First-principles data

Pca2_1 Hf0.5Zr0.5O2(111) ferroelectric capacitor with Rh(111) electrodes under short-circuit boundary conditions, 6 cation planes thick, ordered alloy, fcc Rh strained to fit the film, abrupt single-domain model, polarization counted from cubic fluorite, with 1/2 O added for each outermost cation at its top interface, polarized toward the top interface / r²SCAN+rVV10 (remark: not checked against measurements) / zero-field OOP polarization of the mid-film geometry (ref. cubic fluorite) 40.9 μC/cm² / electric displacement field (D) at the film midplane 43.0 μC/cm² / out-of-plane strain at the film centre with respect to bulk constrained to the same in-plane lattice -0.2 % / mean bulk cation–anion polar displacement along the out-of-plane direction 0.17 Å
a shorted capacitor of wurtzite Al0.67Sc0.33N (0001) between Pt(111) electrodes, 8 cation planes thick, ordered alloy with zigzag chains of the rarer cation, fcc Pt strained to fit the film, abrupt single-domain model, with Ta in place of the metal of the electrode's first plane at its top interface, polarized away from the top interface / r²SCAN+rVV10 (remark: not checked against measurements; an electrode reconstructed) / zero-field surface-normal polarization of the local structure at mid-thickness (layered hexagonal P6₃/mmc phase taken as P = 0) 113.7 μC/cm² / electric displacement field (D) at the film midplane 117.9 μC/cm² / out-of-plane strain at the film centre with respect to bulk constrained to the same in-plane lattice 1.0 %
Ir(001)/P4mm-KNbO3(001)/Ir(001) junction in short circuit, 16 cation planes thick, NbO2 bottom and KO top terminations, fcc Ir coherently strained to the film, atomically sharp monodomain model, upward polarization (toward the top interface) / r²SCAN+rVV10 (remark: not checked against measurements; a band edge is near the Fermi level in r2SCAN+rVV10, so carriers may spill into the film) / out-of-plane zero-field polarization of the structure at the film center 34.8 μC/cm²
Pt(001)/P4mm-BaTiO3(001)/Pt(001) junction in short circuit, 17 cation planes thick, ending in TiO2, fcc Pt strained to fit the film, abrupt single-domain model, with Al in place of all the outermost cations at its top interface, polarized toward the top interface, reached by spontaneous reversal from the opposite polarity / r²SCAN+rVV10 (remark: not checked against measurements; carriers spilled into the film in r2SCAN+rVV10, so barriers and fields reflect a pinned band edge, not the interface) / out-of-plane zero-field polarization of the structure at the film center 27.4 μC/cm² / electric displacement field (D) at the film midplane 26.6 μC/cm²
shorted capacitor of wurtzite Al0.67Sc0.33N (0001) between a platinum (111) bottom electrode and a tungsten (110) top electrode, 8 cation planes thick, ordered alloy with zigzag chains of the rarer cation, fcc Pt and bcc W strained to fit the film, abrupt single-domain model, polarized toward the top interface / r²SCAN+rVV10 (remark: not checked against measurements; an electrode reconstructed) / zero-field surface-normal polarization of the local structure at mid-thickness (layered hexagonal P6₃/mmc phase taken as P = 0) 104.2 μC/cm² / electric displacement field (D) at the film midplane 103.1 μC/cm² / out-of-plane strain at the film centre with respect to bulk constrained to the same in-plane lattice -0.3 %
MFM capacitor at V = 0 (film: Pca21 HfO2 (001), both electrodes: W (110)), 8 cation planes thick, bcc W strained to fit the film, abrupt single-domain model, polarization counted from cubic fluorite, with 1/2 N added for each outermost cation at its top interface, polarized away from the top interface / r²SCAN+rVV10 (remark: not checked against measurements) / zero-field OOP polarization of the mid-film geometry (ref. cubic fluorite) 57.6 μC/cm² / electric displacement field (D) at the film midplane 58.6 μC/cm² / out-of-plane strain at the film centre with respect to bulk constrained to the same in-plane lattice -0.2 % / mean bulk cation–anion polar displacement along the out-of-plane direction 0.29 Å
a shorted capacitor of wurtzite Al0.67Sc0.33N (0001) between Mo(110) electrodes, 8 cation planes thick, ordered alloy with zigzag chains of the rarer cation, bcc Mo strained to fit the film, single domain, with Ti in place of the metal of the electrode's first plane at its top interface, polarized toward the top interface / r²SCAN+rVV10 (remark: not checked against measurements; an interface reacted) / zero-field surface-normal polarization of the local structure at mid-thickness (layered hexagonal P6₃/mmc phase taken as P = 0) 106.2 μC/cm² / electric displacement field (D) at the film midplane 105.6 μC/cm² / out-of-plane strain at the film centre with respect to bulk constrained to the same in-plane lattice 0.0 %
wurtzite-phase ZnO (0001) layer between two grounded N-terminated MoN (0001) contacts, 8-cation-layer film, MoN electrodes (NiAs structure) strained to the film's lattice, monodomain, sharp interfaces / r²SCAN+rVV10 (remark: not checked against measurements; an electrode reconstructed; carriers spilled into the film in r2SCAN+rVV10, so barriers and fields reflect a pinned band edge, not the interface) / zero-field surface-normal polarization of the local structure at mid-thickness (layered hexagonal P6₃/mmc phase taken as P = 0) 82.5 μC/cm² / electric displacement field (D) at the film midplane 81.3 μC/cm²
a shorted capacitor of tetragonal (P4mm) PbTiO3 (001) on SrO-ended SrRuO3(001) and under Ag(001), 17 cation planes thick, ending in TiO2, cubic perovskite SrRuO3 and fcc Ag strained to fit the film, abrupt single-domain model, polarized away from the top interface / r²SCAN+rVV10 (remark: not checked against measurements; the top electrode is strained by up to 5.0%; carriers spilled into the film in r2SCAN+rVV10, so barriers and fields reflect a pinned band edge, not the interface) / out-of-plane zero-field polarization of the structure at the film center 68.2 μC/cm²
short-circuited capacitor of tetragonal P4mm PbZr0.5Ti0.5O3(001) with Ni-terminated NiAl(001) electrodes, 17 cation planes thick, ending in PbO, ordered alloy, CsCl-type NiAl strained to fit the film, abrupt single-domain model / r²SCAN+rVV10 (remark: not checked against measurements) / out-of-plane zero-field polarization of the structure at the film center 79.8 μC/cm² / electric displacement field (D) at the film midplane 78.6 μC/cm² / out-of-plane strain at the film centre with respect to bulk constrained to the same in-plane lattice -0.4 % / mean bulk cation–anion polar displacement along the out-of-plane direction 0.42 Å
shorted capacitor of wurtzite Al0.67Sc0.33N (0001) on Pt(111) and under Nb-ended NbN(111), 8 cation planes thick, ordered alloy with zigzag chains of the rarer cation, fcc Pt and rock-salt NbN strained to fit the film, abrupt single-domain model, polarized toward the top interface / r²SCAN+rVV10 (remark: not checked against measurements; the top electrode is strained by up to 5.0%; a band edge is near the Fermi level in r2SCAN+rVV10, so carriers may spill into the film) / zero-field surface-normal polarization of the local structure at mid-thickness (layered hexagonal P6₃/mmc phase taken as P = 0) 95.6 μC/cm² / electric displacement field (D) at the film midplane 91.6 μC/cm²
MFM capacitor of o-phase (Pca21) Hf0.5Zr0.5O2 (001) with its ZrN(001) top and bottom electrodes shorted, cation-ordered monodomain film of 8 cation layers, rocksalt ZrN electrodes strained to the film lattice, sharp interfaces, P relative to cubic fluorite / r²SCAN+rVV10 (remark: not checked against measurements) / zero-field OOP polarization of the mid-film geometry (ref. cubic fluorite) 53.9 μC/cm² / electric displacement field (D) at the film midplane 53.9 μC/cm² / out-of-plane strain at the film centre with respect to bulk constrained to the same in-plane lattice 0.1 % / mean bulk cation–anion polar displacement along the out-of-plane direction 0.29 Å
wurtzite-phase Zn0.67Mg0.33O (0001) layer between two grounded N-terminated WN (0001) contacts, WN of NiAs structure type constrained to the film's in-plane cell, ordered alloy 8 cationic layers thick with minority cations along zigzag chains, one domain, sharp interfaces / r²SCAN+rVV10 (remark: not checked against measurements; an electrode reconstructed; carriers spilled into the film in r2SCAN+rVV10, so barriers and fields reflect a pinned band edge, not the interface) / zero-field surface-normal polarization of the local structure at mid-thickness (layered hexagonal P6₃/mmc phase taken as P = 0) 80.3 μC/cm² / electric displacement field (D) at the film midplane 79.3 μC/cm²
Pd(001)/P4mm-PbZr0.5Ti0.5O3(001)/Pd(001) junction in short circuit, 16 cation planes thick, ending in (Zr,Ti)O2 below and PbO above, ordered alloy, fcc Pd strained to fit the film, single domain, polarized toward the top interface / r²SCAN+rVV10 (remark: not checked against measurements) / out-of-plane zero-field polarization of the structure at the film center 86.6 μC/cm² / out-of-plane strain at the film centre with respect to bulk constrained to the same in-plane lattice 0.3 % / mean bulk cation–anion polar displacement along the out-of-plane direction 0.42 Å
a shorted capacitor of wurtzite Al0.75Y0.25N (0001) between Ni(111) electrodes, 8 cation planes thick, ordered alloy with zigzag chains of the rarer cation, fcc Ni strained to fit the film, abrupt single-domain model / r²SCAN+rVV10 (remark: not checked against measurements) / zero-field surface-normal polarization of the local structure at mid-thickness (layered hexagonal P6₃/mmc phase taken as P = 0) 116.6 μC/cm² / electric displacement field (D) at the film midplane 117.7 μC/cm² / out-of-plane strain at the film centre with respect to bulk constrained to the same in-plane lattice 0.1 % / mean bulk cation–anion polar displacement along the out-of-plane direction 0.57 Å
Pca2_1 Hf0.5Zr0.5O2(111) ferroelectric capacitor with Pt(111) electrodes under short-circuit boundary conditions, 6 cation planes thick, ordered alloy, fcc Pt strained to fit the film, abrupt single-domain model, polarization counted from cubic fluorite, with 1/2 O added for each outermost cation at its top interface, polarized away from the top interface / r²SCAN+rVV10 (remark: not checked against measurements; an electrode reconstructed) / zero-field OOP polarization of the mid-film geometry (ref. cubic fluorite) 23.3 μC/cm² / electric displacement field (D) at the film midplane 20.8 μC/cm² / out-of-plane strain at the film centre with respect to bulk constrained to the same in-plane lattice 0.1 %